First-principles data

Formula & Symmetry & Theory & Remark & Energy relative to the P3m1 order with 0% unlike pairs [meV/atom] \\
\hline
Se₄SnTi & Pmn2₁ & MACE-MPA-0 (machine-learned potential) & doubtful: it includes the strain energy of another functional's geometry & 4.271 \\